Calculated properties

[rev-vdW-DF2//r2SCAN+rVV10] pristine W(110), HfCl4 adsorbed on a full inhibitor layer of (dimethylamino)dimethyl(3,3,3-trifluoropropyl)silane (bound by SiMe2(C2H4CF3)(NMe2) → SiC6H13NF3* + CH3*; 1.3 per nm²), lateral cell area: 1.48 nm² (remark: not checked against measurements; the inhibitors move aside, over an unknown barrier): adsorption energy for molecular (undissociated) adsorption, negative if favorable = -1.57 eV
[optB88-vdW//r2SCAN+rVV10] amorphous HfO₂ surface bearing 6.7 OH groups per nm², tetrakis(dimethylamido)hafnium adsorbed on a full inhibitor layer of butyltrihydroxysilane (bound by Si(nBu)(OH)3 + OH* → SiC4H11O3* + H2O; 4.2 per nm²), lateral cell area: 1.19 nm² (remark: not checked against measurements; one patch of a glass that a learned potential made; the reference layer relaxed to a lower form): adsorption energy for molecular (undissociated) adsorption, negative if favorable = -1.00 eV
[optB88-vdW//r2SCAN+rVV10] amorphous SiO2 with 4.1 OH per nm², dicarbonyl(methylcyclopentadienyl)(nitrosyl)molybdenum adsorbed on a full inhibitor layer of acetic acid (bound by AcOH + OH* → C2H3O2* + H2O; 3.4 per nm²), 1.45 nm² cell (remark: not checked against measurements; one patch of a glass that a learned potential made; the slab has a lower form): adsorption energy for molecular (undissociated) adsorption, negative if favorable = -0.96 eV
[r2SCAN+rVV10] bare TiN(100) surface, MoCl5 adsorbed on a full inhibitor layer of ethanethiol (bound by EtSH → C2H5S* + ½ H2; 5.0 per nm²), lateral cell area: 1.78 nm² (remark: not checked against measurements; its electronic state is in doubt; the adsorbed precursor is ionized, so this holds only at about one per cell): adsorption energy for molecular (undissociated) adsorption, negative if favorable = -1.02 eV
[r2SCAN+rVV10] pristine Ru(0001), H2 adsorbed on a full inhibitor layer of N,N-dimethylaniline (bound by PhNMe2 → C8H10N* + ½ H2; 1.9 per nm²), lateral cell area: 1.57 nm² (remark: this method missed its lab check on layers' densities and losses): adsorption energy for molecular (undissociated) adsorption, negative if favorable = -0.14 eV